Zn2MoO5 (space group Pna21); DFT-r2SCAN; magnetization M 0.00 μB per atom
triclinic VWS₈ (space group P1); r2SCAN+D4; shear modulus G 14 GPa; elastic modulus 36 GPa
cubic Mg₂O (space group Fm3̄m); the learned potential PET-MAD, at its own relaxed structure and not DFT's; V_0 (MLIP-relaxed structure) 15.05 A^3/atom; E_f (MLIP energies, MLIP-relaxed geometries) -0.589 eV per atom; MLIP energy above competing phases (MLIP-relaxed structures) 1401 meV atom⁻¹
monoclinic Sr₅Sn₂Ge (space group P2₁/c); DFT-r2SCAN; mean atomic volume 37.5 A^3/atom
cubic CoNi₇ (space group Im3̄m); DFT-r2SCAN; theoretical energy gap 0.00 eV
orthorhombic TmCrGe (space group Imma); DFT-r2SCAN (remark: 4f moments left out); magnetization M 0.00 μB per atom
PdGeO4 (space group I41md); DFT-r2SCAN; mass per unit volume 6.74 g/cm3; energy relative to competing phases 9 meV atom⁻¹; cohesive energy per atom 4.32 eV per atom
triclinic Zr₃NS₄O₁₇F₅ (space group P1), start: HSE06; derived from G0W0 from HSE06; ΔE_g (G₀W₀ − HSE06) 2.50 eV
Li2V3O5 (space group P41); r2SCAN+U; shear modulus G 98 GPa; elastic modulus 245 GPa
triclinic MgSc₂WTe₆ (space group P1); r2SCAN+rVV10; E_form -0.92 eV per atom
tetragonal Na₄RuO₄ (space group I4/m); DFT-r2SCAN; compression modulus 54 GPa
hexagonal Re₂FePd (space group P6̄m2); DFT-r2SCAN; E_form 0.16 eV per atom
orthorhombic KCuS (space group Pnma); r2SCAN+rVV10; mass per unit volume 2.61 g/cm3; energy relative to competing phases 24 meV atom⁻¹; cohesive energy per atom 3.54 eV per atom
CuCr2O4 (space group I41/amd), transition: Curie; HSE06 fit to orders; θ_CW (HSE06, fit to magnetic configurations) -294 K [experimental value: CuCr2O4 (spinel): Curie-Weiss temperature = -600 K]
orthorhombic LuYCo₂C₂(012) surface (space group Pmmm); DFT-r2SCAN; work function φ 3.06 eV
Mg3FeInN4 (space group P-1); DFT-r2SCAN; mass per unit volume 4.53 g/cm3; cohesive energy per atom 4.03 eV per atom
Mn2Ni2GeSb (space group I-42d); DFT-r2SCAN; mean atomic volume 15.8 A^3/atom
orthorhombic LiCoRuO₄ (space group Imma); DFT-r2SCAN; mass per unit volume 5.40 g/cm3; energy relative to competing phases 105 meV atom⁻¹; cohesive energy per atom 4.83 eV per atom; N(E_F) 0.31 per eV per atom
tetragonal IrTaO₄ (space group I4₁md); DFT-r2SCAN; mean atomic volume 11.3 A^3/atom
monoclinic AcThFe₄Ge₄ (space group C2/m); DFT-r2SCAN; theoretical energy gap 0.00 eV
V5O12 (space group I-4); DFT-r2SCAN (remark: the magnetic order is undecided); magnetization M 0.06 μB per atom
orthorhombic CoMnGaCrN₄ (space group Amm2); DFT-r2SCAN; mass per unit volume 6.11 g/cm3; energy relative to competing phases 199 meV atom⁻¹; cohesive energy per atom 4.51 eV per atom; N(E_F) 0.14 per eV per atom
Ruddlesden-Popper Sr3Mo2O7 (space group I4/mmm), (001) surface; DFT-r2SCAN; surface energy γ 0.84 J/m^2
tetragonal SrCrN₂ (space group I4̄2d); DFT-r2SCAN; E_form -0.85 eV per atom